DFT results

| Crystal | Case | Theory | Remark | Core-level Cu 2p3/2 binding energy (from the Fermi level, calibrated to one measured line) [eV] | Core-level Cu 2p3/2 binding-energy shift (relative to the substrate's own line) [eV] |
|---|---|---|---|---|---|
| bare (111)-oriented copper surface | surface Cu atom (bonded to 9 Cu, and to 3 O and Ru of the adsorbate; 0.2 Å below the adsorbate-free surface's top heavy atom) beside intact adsorbed RuO4, 1.14 nm⁻² coverage | RPBE ΔSCF on r²SCAN+rVV10 geometries | its lab check passed, but had no case like this | 932.44 | -0.37 |